At the r2SCAN level, Ga4Al2N4SbP (Cm) shows an average distance between Al and its 2 nearest neighbours of 1.923 Å.